First-principles data

At the MS2 level, TiCo2NiSi5 (P3m1) shows an electronic density of states near the Fermi level (within about 0.2 eV) of 0.389 states/eV per atom.

According to PET-MAD-S 1.6 (machine-learned potential), YCu4Al2 (I4/mmm) has a formation energy of -0.38 eV atom⁻¹.

At the PBEsol level, tetragonal Al1 Ge1 Mn2 Pt2 Ti2 (P-4m2) shows a net spin moment of 0.09 μ_B/atom.

At the PET-OMAD-S (machine-learned potential) level, trigonal S1 Sn1 Ta1 Te3 (P3m1) (remark: doubtful: it includes the strain energy of another functional's geometry) shows a formation energy of -0.28 eV atom⁻¹.